First-principles data

Task: estimate the HSE06 result for a (11-20)-oriented surface of YH2Cl (#191) (7.6 Å slab).
Answer: ionization potential 5.86 eV

Task: estimate the r2SCAN+rVV10 result for FeSeS (#14).
Answer: mean electron effective mass 1.65 electron masses

Q: What does HSE06 give for Pt substituting for Ni in Rh3Ni (Pm-3m) (1 in 8)?
A: The density of states within about 0.4 eV of the Fermi level is 0.711 states/eV per atom, the spin polarisation near the Fermi level is -27.35 % and the largest spin moment on one atom is 1.273 μB.

Q: What does HSE06 give for a Pb-for-Sn substitution in Nb6MoSn (#200) (substituted fraction x = 1/4) (remark: doubtful: it includes the strain energy of another functional's geometry)?
A: The substitution energy is 1.02 eV.

Task: estimate the TPSS result for a Bi-for-Be substitution in B3 beryllium sulfide (substituted fraction x = 1/16) (remark: doubtful: the moment doesn't fit the electron count, so bands are partly filled on this k-mesh).
Answer: net spin moment of the cell 0.785 μB and largest spin moment on one atom 0.217 μB

Q: What does r2SCAN give for a (101)-oriented surface of Mo2Ni (#140) (7.4 Å slab)?
A: The surface energy is 2.84 J/m².

Task: estimate the N12 result for Mg2Zn2Al (#127).
Answer: lowest optical phonon at the zone centre (negative if imaginary) 80.10 cm⁻¹

Q: What does HSE06 give for a neutral Te vacancy (site 4 of 5) in Zn6SeTe5 (Pm) (24-atom cell)?
A: The calculated widest gap near the Fermi level is 1.217 eV and the calculated gap between filled and empty levels is 1.217 eV.

Q: What does r2SCAN give for a sheet of Hf2VSnS8 (P2/m) (2 layers)?
A: The electron affinity is 6.30 eV.

Task: estimate the PET-MAD-S 1.6+D3(BJ) (machine-learned potential) result for Sn3GeS4Se4 (#16).
Answer: highest zone-centre vibration of the computed cell 390.9 cm⁻¹ and energy of mixing from SnSSe and GeSSe in the Pccm structure 7.735 meV/atom

Q: What does SevenNet-l3i5 (machine-learned potential) give for Nb5Mo4Ru (#123)?
A: The shear modulus (Hill average) is 40.55 GPa, the Young's modulus (Hill average) is 114.8 GPa, the elastic constant C11 is 281.1 GPa, the elastic constant C12 is 208.9 GPa, the elastic constant C13 is 200.4 GPa and the elastic constant C33 is 272.9 GPa.

Q: What does PBEsol give for Ni2AuIn (#119)?
A: The density of states within about 0.2 eV of the Fermi level is 0.591 states/eV per atom, the mean Fermi velocity is 4.678 10⁵ m/s, the shear modulus (Hill average) is 41.12 GPa, the Young's modulus (Hill average) is 114.1 GPa, the elastic constant C11 is 192.9 GPa and the elastic constant C12 is 165.9 GPa.

In experiments on ZnBi2O6 (P42/mnm), the optical gap is 1.7 eV (diffuse reflectance).
Q: What does HSE06 give for ZnBi2O6 (#162)?
A: The calculated band gap is 1.42 eV.

Q: What does vdW-DF-cx give for Se substituting for O (site 2 of 3) in SO3 (P21/c) (1 in 24)?
A: The calculated widest gap near the Fermi level is 3.628 eV and the calculated gap between filled and empty levels is 3.628 eV.

Task: estimate the LDA result for Zr2FeIn (#123) (remark: doubtful).
Answer: mean Fermi velocity 2.535 10⁵ m/s

Q: What does MACE-MPA-0 (machine-learned potential) give for CsBiSSe (#160)?
A: The volume is 33.5 Å³ per atom.

Q: What does optB88-vdW give for Al5As3Sb2 (#160)?
A: The calculated widest gap near the Fermi level is 0.750 eV and the calculated gap between filled and empty levels is 0.750 eV.

Task: estimate the HISS result for the (100) surface of Fe5Co3 (I4/mmm) (4.0 Å film).
Answer: largest spin moment on one atom 3.267 μB

Task: estimate the SevenNet-0 (machine-learned potential) result for Sr2AgCuO4 (#123).
Answer: bulk modulus 87 GPa

Task: estimate the SCAN0 result for KLi2Au3P2 (#166) (remark: doubtful).
Answer: calculated band gap 1.03 eV

Q: What does PBEsol give for NiPd3Au3In2 (#8)?
A: The calculated band gap is 0.00 eV.

Q: What does evGW0@PBEsol give for BaLaNO (#26) (remark: doubtful: the step to a band edge, which was taken from another method's bands, may not hold here)?
A: The calculated widest gap near the Fermi level is 1.758 eV and the calculated gap between filled and empty levels is 1.758 eV.

Task: estimate the HSE12s result for V substituting for Nb in HfNb2Mo (P4/mmm) (1 in 16).
Answer: density of states within about 0.4 eV of the Fermi level 0.978 states/eV per atom

Task: estimate the LDA result for HfNbCuSi2 (#12).
Answer: density of states within about 0.4 eV of the Fermi level 0.293 states/eV per atom